Simulation summary

Within rVV10, Ba3In4O9 [R-3] (remark: doubtful: it includes the strain energy of another functional's geometry) is found to have a formation energy per atom of -2.2 eV/atom.
Within RPA@r2SCAN, Ba2ZrPbO6 [Fm-3m] is found to have a formation energy per atom of -2.8 eV/atom.
Within PET-MAD-S 1.6 (machine-learned potential), BeC4Mg [No. 65] is found to have a formation energy per atom of 0.5 eV/atom.
As2Cu3K3 [No. 166] was studied in r2SCAN+rVV10, where its formation energy per atom equals -0.4 eV/atom.
InSb3Se4Te2 [No. 160] was studied in r2SCAN+rVV10, where its formation energy per atom equals -0.3 eV/atom.
AgAlPdZr [No. 216] was studied in PBEsol, where its formation energy per atom equals -0.5 eV/atom.
Within r2SCAN, GaSbTi [No. 129] is found to have a formation energy per atom of -0.3 eV/atom.
Within rMS-RPBEl, Hg3MgSe3Te [No. 25] is found to have a formation energy per atom of -0.4 eV/atom.
ZrTiGe2Si2 [C2] was studied in rSCAN (remark: doubtful: it includes the strain energy of another functional's geometry), where its formation energy per atom equals -0.5 eV/atom.
Se4SnZn2 [No. 111] was studied in r2SCAN, where its formation energy per atom equals -0.6 eV/atom.
Ca3Hf2N6Zr [No. 12] was studied in r2SCAN, where its formation energy per atom equals -1.8 eV/atom.
Within r2SCAN, MoN3NbZr [No. 156] is found to have a formation energy per atom of -1.1 eV/atom.